First-principles data

With transition-state theory on HSE06-D3(BJ)//r2SCAN+rVV10, we obtain for the reaction H* + H* → H2(g) (recombinative desorption) at facing atoms of two dimer rows (Ge-H and Ge-H) on otherwise clean Si(001)-2×1 (2.36 nm² cell) (remark: r2SCAN+rVV10 missed its lab check on barriers; a bare dimer is flat rather than buckled in some state; a state with two lone dangling bonds may have a lower, spin-polarized form) a log10 of the rate constant of crossing the barrier in s⁻¹ (400 °C) of -0.9, a log10 of the rate constant of crossing the barrier in s⁻¹ (600 °C) of 2.4, a log10 of the rate constant of crossing the barrier in s⁻¹ (800 °C) of 4.5 and a log10 of the rate constant of crossing the barrier in s⁻¹ (1000 °C) of 6.0. Calculations on the reaction O-SiH2(NHtBu)* + H2O + H2O → O-SiH2(OH)* + tBuNH2 + H2O (co-reactant's ligand exchange; following O-H* + SiH2(NHtBu)2 → O-SiH2(NHtBu)* + tBuNH2; the grafted Si is bonded to one O of the surface) on hydroxylated (101) surface of α-cristobalite SiO₂, 4.9 OH nm⁻², all single silanols (1.63 nm² surface cell) with transition-state theory on ωB97M-V//r2SCAN+rVV10 (remark: r2SCAN+rVV10 missed its lab check on barriers; a higher saddle may lie on the way; a lower path may exist; the products lie above the transition state) yield a log10 of the rate constant of crossing the barrier in s⁻¹ (from the adsorbed state, 100 °C) of -0.8, a log10 of the rate constant of crossing the barrier in s⁻¹ (from the adsorbed state, 200 °C) of 1.7, a log10 of the rate constant of crossing the barrier in s⁻¹ (from the adsorbed state, 300 °C) of 3.4 and a log10 of the rate constant of crossing the barrier in s⁻¹ (from the adsorbed state, 400 °C) of 4.5. Calculations on the reaction SiH2Cl* → SiH2* + Cl* (decomposition of an adsorbed fragment; the group's Cl moves to a surface Si atom that is three or more bonds from its site, and its Si atom bonds to a surface Si atom that is two bonds from its site) at the two atoms of one dimer (Si-SiH2Cl and Si-Cl) on otherwise uncovered Si(001)-2×1 surface, one P atom buried just below the reacting site (2.36 nm² surface cell) with transition-state theory on r2SCAN+rVV10 (remark: this method missed its lab check on barriers; a state with two lone dangling bonds may have a lower, spin-polarized form) yield a log10 of the rate constant of crossing the barrier in s⁻¹ (400 °C) of 8.7, a log10 of the rate constant of crossing the barrier in s⁻¹ (600 °C) of 9.5, a log10 of the rate constant of crossing the barrier in s⁻¹ (800 °C) of 10.0 and a log10 of the rate constant of crossing the barrier in s⁻¹ (1000 °C) of 10.3. Calculations on the reaction H* + H* → H2(g) (recombinative desorption) at two bonded surface atoms (Ge-H and Sn-H) on H/Ge(110) (1.36 nm² surface cell) with transition-state theory on HSE06-D3(BJ)//r2SCAN+rVV10 with a CCSD(T) cluster correction (remark: r2SCAN+rVV10 missed its lab check on barriers; a higher saddle may lie on the way; the surface rearranged as it relaxed) yield a log10 of the rate constant of crossing the barrier in s⁻¹ (300 °C) of -4.6, a log10 of the rate constant of crossing the barrier in s⁻¹ (400 °C) of -1.9 and a log10 of the rate constant of crossing the barrier in s⁻¹ (500 °C) of 0.2. Calculations on the reaction Hf-N-H* + BCl3 → Hf-N-BCl2* + HCl (next cycle's ligand exchange; following N-H* + HfCl4 → N-HfCl3* + HCl and then N-HfCl3* + NH3 → N-HfCl2(NH2)* + HCl and then N-HfCl2(NH2)* + NH3 → N-HfCl(NH2)2* + HCl and then N-HfCl(NH2)2* + NH3 → N-Hf(NH2)3* + HCl; the grafted Hf is bonded to one N and two NH2 of the surface) on β-Si₃N₄(0001), surface coverage 6.0 NH₂ nm⁻² and 6.0 NH nm⁻² (1.50 nm² surface cell) with transition-state theory on rev-vdW-DF2//r2SCAN+rVV10 (remark: r2SCAN+rVV10 missed its lab check on barriers; the products lie above the transition state) yield a log10 of the rate constant of crossing the barrier in s⁻¹ (from an intermediate, 100 °C) of 4.7, a log10 of the rate constant of crossing the barrier in s⁻¹ (from an intermediate, 200 °C) of 6.7, a log10 of the rate constant of crossing the barrier in s⁻¹ (from an intermediate, 300 °C) of 8.0 and a log10 of the rate constant of crossing the barrier in s⁻¹ (from an intermediate, 400 °C) of 8.9. Calculations on the ligand transfer F* + Al(CH3)3 → CH3* + AlF(CH3)2, which hands CH3 to a top Zr atom (originally bonded to 6 F) on (100)-oriented β-ZrF₄ surface (1.54 nm² surface cell) with transition-state theory on HSE06-D3(BJ)//r2SCAN+rVV10 (remark: r2SCAN+rVV10 missed its lab check on barriers; a higher saddle may lie on the way; a lower path may exist; the products lie above the transition state) yield a log10 of the rate constant of crossing the barrier in s⁻¹ (from the adsorbed state, 150 °C) of 11.2, a log10 of the rate constant of crossing the barrier in s⁻¹ (from the adsorbed state, 250 °C) of 11.6 and a log10 of the rate constant of crossing the barrier in s⁻¹ (from the adsorbed state, 350 °C) of 11.9. Calculations on the reaction AsH2C(CH3)3(g) → AsHC(CH3)3* + H* (dissociative adsorption) at the two atoms of the upper terrace's last dimer (bare Si and bare Si) on otherwise H-covered Si(001)-2×1 with rebonded SB steps (4.73 nm² cell) with transition-state theory on r2SCAN+rVV10 (remark: this method missed its lab check on barriers) yield a log10 of the rate constant of crossing the barrier in s⁻¹ (from the adsorbed state, 400 °C) of 9.7, a log10 of the rate constant of crossing the barrier in s⁻¹ (from the adsorbed state, 600 °C) of 10.5, a log10 of the rate constant of crossing the barrier in s⁻¹ (from the adsorbed state, 800 °C) of 10.9 and a log10 of the rate constant of crossing the barrier in s⁻¹ (from the adsorbed state, 1000 °C) of 11.3. With transition-state theory on r2SCAN+rVV10, we obtain for the reaction MoCl5 → MoCl4* + Cl* (dissociative adsorption) on clean Ru(0001) (1.01 nm² surface cell) (remark: this method missed its lab check on barriers) a log10 of the rate constant of crossing the barrier in s⁻¹ (from the adsorbed state, 100 °C) of 11.0, a log10 of the rate constant of crossing the barrier in s⁻¹ (from the adsorbed state, 200 °C) of 11.4, a log10 of the rate constant of crossing the barrier in s⁻¹ (from the adsorbed state, 300 °C) of 11.7 and a log10 of the rate constant of crossing the barrier in s⁻¹ (from the adsorbed state, 400 °C) of 11.9. Calculations on the reaction CH3* + H* → CH4(g) (recombinative desorption) at two neighbouring top atoms (In-CH3 and Ga-H) on GaN(0001) with H background coverage around the reaction site (H coverage of 3/4 monolayer, surface supercell of 1.05 nm²) with transition-state theory on RPBE//r2SCAN+rVV10 (remark: r2SCAN+rVV10 missed its lab check on barriers) yield a log10 of the rate constant of crossing the barrier in s⁻¹ (700 °C) of 0.4, a log10 of the rate constant of crossing the barrier in s⁻¹ (900 °C) of 2.6 and a log10 of the rate constant of crossing the barrier in s⁻¹ (1100 °C) of 4.1. With transition-state theory on rev-vdW-DF2//r2SCAN+rVV10, we obtain for the reaction Ge-H* + AlMe2(OiPr) → Ge-AlMe(OiPr)* + CH4 (ligand exchange on a hydrogen-ended surface) on H-covered Ge(100)-(2×1) at 1 ML (one H per dimer atom) (1.28 nm² surface cell) (remark: not checked against measurements) a log10 of the rate constant of crossing the barrier in s⁻¹ (from the adsorbed state, 100 °C) of 1.0, a log10 of the rate constant of crossing the barrier in s⁻¹ (from the adsorbed state, 200 °C) of 3.5, a log10 of the rate constant of crossing the barrier in s⁻¹ (from the adsorbed state, 300 °C) of 5.2 and a log10 of the rate constant of crossing the barrier in s⁻¹ (from the adsorbed state, 400 °C) of 6.3. With transition-state theory on rev-vdW-DF2//r2SCAN+rVV10, we obtain for the ligand transfer F* + AlCl(CH3)2 → Cl* + AlF(CH3)2, which hands Cl to a top La atom (originally bonded to 9 F) on LaF₃ (0001) surface (1.33 nm² surface cell) (remark: r2SCAN+rVV10 missed its lab check on barriers; a higher saddle may lie on the way; a lower path may exist; the products lie above the transition state; the saddle may be that of another motion) a log10 of the rate constant of crossing the barrier in s⁻¹ (from the adsorbed state, 150 °C) of 7.5, a log10 of the rate constant of crossing the barrier in s⁻¹ (from the adsorbed state, 250 °C) of 8.6 and a log10 of the rate constant of crossing the barrier in s⁻¹ (from the adsorbed state, 350 °C) of 9.3. Calculations on the reaction O-H* + MoCl5 → O-MoCl4* + HCl (first ligand exchange) on hydroxylated α-Al₂O₃(0001) with 15.3 bridging OH/nm² (1.37 nm² surface cell) with transition-state theory on rev-vdW-DF2//r2SCAN+rVV10 (remark: r2SCAN+rVV10 missed its lab check on barriers) yield a log10 of the rate constant of crossing the barrier in s⁻¹ (from an intermediate, 100 °C) of 7.1, a log10 of the rate constant of crossing the barrier in s⁻¹ (from an intermediate, 200 °C) of 8.5, a log10 of the rate constant of crossing the barrier in s⁻¹ (from an intermediate, 300 °C) of 9.4 and a log10 of the rate constant of crossing the barrier in s⁻¹ (from an intermediate, 400 °C) of 10.0. Calculations on the reaction Mg(C5H5)2(g) + H* → MgC5H5* + C5H6(g) (exchange with a surface group; the molecule's C atom bonds to the surface group's H atom, and the rest of the molecule stays on the surface) at a surface N atom on hydrogen-covered Al₀.₂₅Ga₀.₇₅N(000-1) (H coverage of 3/4 monolayer, surface supercell of 1.04 nm²) with transition-state theory on HSE06-D3(BJ)//r2SCAN+rVV10 (remark: not checked against measurements; crowded by its periodic images; one random arrangement of the alloy) yield a log10 of the rate constant of crossing the barrier in s⁻¹ (from an intermediate, 700 °C) of 4.9, a log10 of the rate constant of crossing the barrier in s⁻¹ (from an intermediate, 900 °C) of 6.2 and a log10 of the rate constant of crossing the barrier in s⁻¹ (from an intermediate, 1100 °C) of 7.1. Calculations on the reaction O-H* + Si(OEt)4 → O-Si(OEt)3* + EtOH (first ligand exchange) on hydroxylated monoclinic HfO2(-111), with 2.3 terminal OH and 2.3 bridging OH per nm² (1.31 nm² cell) with transition-state theory on rev-vdW-DF2//r2SCAN+rVV10 (remark: r2SCAN+rVV10 missed its lab check on barriers; the products lie above the transition state) yield a log10 of the rate constant of crossing the barrier in s⁻¹ (from the adsorbed state, 100 °C) of 6.5, a log10 of the rate constant of crossing the barrier in s⁻¹ (from the adsorbed state, 200 °C) of 7.8, a log10 of the rate constant of crossing the barrier in s⁻¹ (from the adsorbed state, 300 °C) of 8.7 and a log10 of the rate constant of crossing the barrier in s⁻¹ (from the adsorbed state, 400 °C) of 9.3. Calculations on the reaction N2H4 → NHNH2* + H* (dissociative adsorption) on bare Rh(111) (0.99 nm² cell) with transition-state theory on r2SCAN+rVV10 (remark: this method missed its lab check on barriers; r2SCAN+rVV10's magnetism here may be an artefact) yield a log10 of the rate constant of crossing the barrier in s⁻¹ (from the adsorbed state, 100 °C) of 3.7, a log10 of the rate constant of crossing the barrier in s⁻¹ (from the adsorbed state, 200 °C) of 5.7, a log10 of the rate constant of crossing the barrier in s⁻¹ (from the adsorbed state, 300 °C) of 7.0 and a log10 of the rate constant of crossing the barrier in s⁻¹ (from the adsorbed state, 400 °C) of 7.9. Calculations on the reaction NH3(g) → NH2* + H* (dissociative adsorption; NH2 goes to the In atom and H to the N atom) at two bonded surface atoms (bare In and bare N) on InN(10-10) surface without adsorbates (1.61 nm² surface cell) with transition-state theory on rev-vdW-DF2//r2SCAN+rVV10 (remark: r2SCAN+rVV10 missed its lab check on barriers) yield a log10 of the rate constant of crossing the barrier in s⁻¹ (from the adsorbed state, 400 °C) of 8.2, a log10 of the rate constant of crossing the barrier in s⁻¹ (from the adsorbed state, 550 °C) of 9.2 and a log10 of the rate constant of crossing the barrier in s⁻¹ (from the adsorbed state, 700 °C) of 9.8.